Simulation summary

Formula; Case; Functional; Remark; Solute-induced increase in specific grain boundary resistance [fΩ m²]; AR [fΩ m²]; ⟨R⟩, average electron reflection probability [%]; Landauer conductance divided by cross-sectional area [×10¹⁵ S/m²]
F solute at the Σ5 (310)[001] STGB in bcc Mo; at interstitial sites, 3.19 atoms nm⁻² of solute; LAK + Landauer transport; the same calculation in r2SCAN missed its lab check on pure metals' clean boundaries; 0.386; 1.09; 56.3; 0.5172